Computed values

PBEsol+D3 run on RbAu4Al6 (space group P-6m2) (remark: doubtful: it includes the strain energy of another functional's geometry) finished: E_form = -0.4 eV/atom
HSE06@PBE run on K3LiO2 (space group Pn-3m), external pressure of 4 GPa finished: theoretical smallest valence-to-conduction band gap at the same k-point = 3.387 eV